Simulation summary

formula; space group; system; theory; volume [Å³/atom]
tetragonal Ba5Bi2OTe; P4/mmm; -; SCAN; 39.2
cubic CoGeIrSc; F-43m; under an applied pressure of 15 GPa; r2SCAN; 13.4
rhombohedral NiPd3Sb6Sn2; R-3; -; PET-MAD-S 1.6 (machine-learned potential); 22.6
monoclinic B2Br3I3; Pm; under an applied pressure of 4 GPa; r2SCAN+D3(BJ); 27.5